Simulation summary

According to r2SCAN+rVV10 with HSE06 band edges, a silver aluminum selenide (101) (I$\bar{4}$2d)/potassium magnesium fluoride (110) (Pm$\bar{3}$m) stack has a barrier height for holes going from AgAlSe$_{2}$ to KMgF$_{3}$ of 5.25 eV and a barrier height for electrons going from KMgF$_{3}$ to AgAlSe$_{2}$ of -2.24 eV.
According to r2SCAN+rVV10 with HSE06 band edges, I4/mmm K2HgO2(001) on F-43m TiNiSn(100) has a barrier height for holes going from K$_{2}$HgO$_{2}$ to TiNiSn of -2.05 eV and a barrier height for electrons going from TiNiSn to K$_{2}$HgO$_{2}$ of 0.64 eV.
According to r2SCAN+rVV10 with HSE06 band edges, a CaCd$_{2}$Sb$_{2}$(0001) (P$\bar{3}$m1)/PZT 50/50 (110) (I4mm) [perovskite (100)] stack has a barrier height for holes going from CaCd$_{2}$Sb$_{2}$ to Pb$_{2}$ZrTiO$_{6}$ of 2.56 eV.
At the r2SCAN+rVV10 with HSE06 band edges level, a rubidium chloride (100) (Fm$\bar{3}$m)/yttrium platinum antimonide (100) (F$\bar{4}$3m) stack shows a barrier height for holes going from RbCl to YPtSb of -5.49 eV and a barrier height for electrons going from YPtSb to RbCl of 0.16 eV.
At the r2SCAN+rVV10 with HSE06 band edges level, a CuBSe$_{2}$(103) (I$\bar{4}$2d)/ruthenium diarsenide (001) (Pnnm) stack shows a barrier height for holes going from CuBSe$_{2}$ to RuAs$_{2}$ of -0.28 eV and a barrier height for electrons going from RuAs$_{2}$ to CuBSe$_{2}$ of 1.07 eV.
At the r2SCAN+rVV10 with HSE06 band edges level, Pm-3m RbHgF3(110) on I-42d AgInTe2(110) shows a barrier height for holes going from RbHgF$_{3}$ to AgInTe$_{2}$ of -1.92 eV and a barrier height for electrons going from AgInTe$_{2}$ to RbHgF$_{3}$ of -0.50 eV.
According to HSE06, a silicon(100) (Fd$\bar{3}$m)/zinc germanium arsenide (100) (I$\bar{4}$2d) stack, coincidence cell 2 (remark: this method missed its lab check) has a barrier height for holes going from Si to ZnGeAs$_{2}$ of -0.54 eV and a barrier height for electrons going from ZnGeAs$_{2}$ to Si of -0.46 eV.
At the r2SCAN+rVV10 with HSE06 band edges level, a calcium zirconate (100) (Pnma)/gallium nitride (110) (F$\bar{4}$3m) stack shows a barrier height for holes going from CaZrO$_{3}$ to GaN of -1.93 eV and a barrier height for electrons going from GaN to CaZrO$_{3}$ of 0.70 eV.
At the r2SCAN+rVV10 with HSE06 band edges level, an yttrium oxyfluoride (0001) (R$\bar{3}$m)/gadolinium niobate (22$\bar{1}$) (C2/c) stack (remark: 4f levels left out) shows a barrier height for holes going from YOF to GdNbO$_{4}$ of 0.05 eV and a barrier height for electrons going from GdNbO$_{4}$ to YOF of 1.52 eV.
At the r2SCAN+rVV10 with HSE06 band edges level, a Sr$_{2}$ZnN$_{2}$(001) (I4/mmm)/zinc selenide (110) (F$\bar{4}$3m) stack shows a barrier height for holes going from Sr$_{2}$ZnN$_{2}$ to ZnSe of 0.98 eV and a barrier height for electrons going from ZnSe to Sr$_{2}$ZnN$_{2}$ of 0.26 eV.
According to r2SCAN+rVV10 with HSE06 band edges, a zinc sulfide (100) (F$\bar{4}$3m)/copper aluminum ditelluride (001) (I$\bar{4}$2d) stack has a barrier height for holes going from ZnS to CuAlTe$_{2}$ of -1.50 eV and a barrier height for electrons going from CuAlTe$_{2}$ to ZnS of -0.21 eV.
At the r2SCAN+rVV10 with HSE06 band edges level, an yttrium scandate (100) (Pnma)/calcium hydride chloride (001) (P4/nmm) stack shows a barrier height for holes going from YScO$_{3}$ to CaHCl of -0.17 eV and a barrier height for electrons going from CaHCl to YScO$_{3}$ of 1.21 eV.
At the HSE06 level, a copper gallium telluride (103) (I$\bar{4}$2d)/silver gallium selenide (103) (I$\bar{4}$2d) stack (remark: not checked against measurements) shows a barrier height for holes going from CuGaTe$_{2}$ to AgGaSe$_{2}$ of 0.84 eV and a barrier height for electrons going from AgGaSe$_{2}$ to CuGaTe$_{2}$ of 0.65 eV.
At the r2SCAN+rVV10 with dielectric-dependent hybrid r2SCAN band edges level, a zinc tin arsenide (100) (I$\bar{4}$2d)/InGaAs$_{2}$(001) (P$\bar{4}$m2) [zincblende (100)] stack, coincidence cell 3 (remark: not checked against measurements) shows a barrier height for holes going from ZnSnAs$_{2}$ to InGaAs$_{2}$ of 0.05 eV and a barrier height for electrons going from InGaAs$_{2}$ to ZnSnAs$_{2}$ of 0.09 eV.
At the r2SCAN+rVV10 with HSE06 band edges level, Pnma Sn2S3(001) on Fm-3m MgS(100) shows a barrier height for holes going from Sn$_{2}$S$_{3}$ to MgS of 0.67 eV and a barrier height for electrons going from MgS to Sn$_{2}$S$_{3}$ of -1.94 eV.
According to r2SCAN+rVV10 with HSE06 band edges, a strontium indate (100) (Pnma)/barium zincate (10$\bar{1}$0) (P3$_{1}$21) stack has a barrier height for holes going from SrIn$_{2}$O$_{4}$ to BaZnO$_{2}$ of -0.89 eV and a barrier height for electrons going from BaZnO$_{2}$ to SrIn$_{2}$O$_{4}$ of -1.38 eV.